Zn2Ti5O12 (space group C2/m); HSE; theoretical band gap: 4.1 eV
Ru11HIO47 (space group P1); HSE; theoretical band gap: 2.2 eV
CuMo2O6 (space group P-1); r²SCAN; theoretical band gap: 0.0 eV
Re$_2$O$_7$ (perrhenic anhydride) (space group P$\bar{1}$); r²SCAN; magnetic moment: 0.0 μB/atom
Si$_7$Sn (space group I$\bar{4}$2m); HSE; theoretical least direct gap: 1.15 eV; theoretical band gap with spin-orbit coupling: 0.94 eV
Ta7V7MoPoO40 (space group Cm); r2SCANh; theoretical band gap: 3.2 eV
Hf$_2$HgIr (space group P4/nmm); r²SCAN; volume: 19 Å³/atom
Co$_5$Ge$_7$Rh$_{16}$ (space group P4/mmm); r²SCAN; shear modulus: 83 GPa; Young's modulus: 219 GPa
B$_2$Na$_6$O$_7$ (space group P2$_1$); HSE; formation energy: -1.8 eV/atom
CCo$_7$Cs$_{16}$Li$_{16}$O$_{32}$ (space group P1); r2SCAN+U (remark: the magnetic order is undecided); magnetic moment: 0.1 μB/atom
RbReO4 (space group I41/a); r²SCAN; density: 4.94 g/cm³; energy above competing phases: -184 meV/atom [experiment: density = 4.99 g/cm³ (H0_4)]
GeSe$_3$Ti (space group Fddd); r2SCAN+rVV10; shear modulus: 28 GPa; Young's modulus: 67 GPa
B$_4$CN$_3$Rb (space group C2/c); HSE; theoretical least direct gap: 2.21 eV; theoretical band gap with spin-orbit coupling: 2.21 eV
Ba$_3$ClF$_5$Hf$_2$K$_2$O$_5$ (space group P4mm); r2SCAN+rVV10; density: 5.68 g/cm³; energy above competing phases: 33 meV/atom; cohesive energy: 5.96 eV/atom
Cu$_2$GePd$_5$ (space group Pbam); r²SCAN; formation energy: -0.3 eV/atom
MgGaAlO4 (space group Imma), (110) surface; r²SCAN; surface energy: 1.7 J/m2
Li$_5$Mn$_3$N$_3$ (space group P$\bar{6}$2m); r²SCAN; density: 3.12 g/cm³; energy above competing phases: 12 meV/atom; cohesive energy: 3.44 eV/atom; states at Fermi level: 0.23 per eV per atom
Sm2TiO5 (space group Pnma); r²SCAN; volume: 14 Å³/atom
BaO$_6$Pt$_2$Sr (space group P31m); r²SCAN; formation energy: -1.7 eV/atom
Cu$_3$Ir (space group Pnma); r²SCAN; volume: 12 Å³/atom
BaB$_4$O$_7$ (barium tetraborate) (space group Pmn2$_1$); G0W0@r2SCAN; least direct gap by G0W0 from r2SCAN: 10.54 eV; excess of the least direct gap over the band gap by G0W0 from r2SCAN: 0.41 eV
C$_8$Sc$_3$V$_7$ (space group I4/m); GGA-PBEsol; shear modulus: 153 GPa; Young's modulus: 371 GPa
STaTe (space group P$\bar{3}$m1); optB86b-vdW (remark: the magnetic order is undecided); largest atomic moment: 0.08 μB; magnetisation: 0.04 T; size of the spin polarisation at Fermi level: 6 %; lead of parallel spins over the best other order: 1 meV per magnetic atom
Te$_5$TlZr$_4$ (space group P$\bar{6}$m2); r2SCAN+rVV10; shear modulus: 41 GPa; Young's modulus: 102 GPa
CuMoO$_4$ (cupric molybdate) (space group C2/c); r2SCAN+U; density: 3.44 g/cm³; energy above competing phases: 55 meV/atom
Mg$_3$MnO$_4$ (space group Cmmm); r2SCAN+U; largest atomic moment: 4.22 μB; magnetisation: 0.00 T; lead of parallel spins over the best other order: -27 meV per magnetic atom
BiHgNb$_2$Re$_2$Ti$_2$ (space group Cmcm); r²SCAN; formation energy: -0.3 eV/atom
Al$_6$B$_2$C$_5$Mg$_2$ (space group R$\bar{3}$c), (11$\bar{2}$0) facet; r²SCAN; ionization potential: 3.8 eV
Cs$_8$S$_{39}$Si$_8$Ta$_8$Te (space group P1); HSEsol; volume: 26 Å³/atom
Li2FeO2 (space group Immm), ion: Li, by: vacancy, directions: 1; a learned potential (on structures that it relaxed and DFT didn't); migration barrier for Li by vacancies along the easiest path, by a learned potential: 0.37 eV
HgIn$_2$S$_4$Se$_2$Sn (space group I4$_1$/amd), (0 0 1) facet; r2SCAN+rVV10; ionization potential: 5.9 eV
Ac$_3$Mg$_3$Ni$_2$Zn (space group P$\bar{6}$2m), (10$\bar{1}$0) facet, no spin; GGA-PBEsol; surface energy: 0.9 J/m2